interstitial H near the interface of SiO2 on Si(110), 7.7 Å into the Si from interface 1, bonded to 2 Si at charge +1, bonded to 1 Si at charge -1
functional: HSE
remark: one site in one model; a metastable level; this method missed its lab check
thermodynamic transition level ε(+1/0) relative to the Si valence band maximum: 0.96 eV
thermodynamic transition level (+1/0), energy below the conduction band minimum of Si: 0.16 eV
thermodynamic transition level ε(+1/0) relative to the valence band maximum of amorphous SiO2: 4.52 eV
depth of the (+1/0) defect level below the conduction band edge of amorphous SiO2: 2.96 eV
thermodynamic transition level ε(0/-1) relative to the Si valence band maximum: 0.61 eV
thermodynamic transition level (0/-1), energy below the conduction band minimum of Si: 0.52 eV